Simulation summary

## monoclinic ZrO2 [P21/c], Ti on Zr's site next to interstitial O, charge 0
r²SCAN results
remark: such values missed their lab check, which had only other elements
Zr 3d binding energy shift relative to defect-free bulk in the initial-state approximation (single atom 2.5 Å from the defect centre): 0.21 eV
Zr 3d binding energy shift relative to defect-free bulk in the initial-state approximation (single atom 3.0 Å from the defect centre): 0.03 eV
Zr 3d binding energy shift relative to defect-free bulk in the initial-state approximation (single atom 3.2 Å from the defect centre): 0.10 eV

## zircon-type ZrSiO4, N replacing O adjacent to P replacing Si (N_O–P_Si), charge -2
r²SCAN results
remark: such values missed their lab check, which had only other elements
Zr 3d binding energy shift relative to defect-free bulk in the initial-state approximation (single atom 2.7 Å from the defect centre): -1.34 eV
Zr 3d binding energy shift relative to defect-free bulk in the initial-state approximation (single atom 2.9 Å from the defect centre): -1.03 eV
Zr 3d binding energy shift relative to defect-free bulk in the initial-state approximation (single atom 3.4 Å from the defect centre): -0.54 eV
Zr 3d binding energy shift relative to defect-free bulk in the initial-state approximation (single atom 4.2 Å from the defect centre): -1.40 eV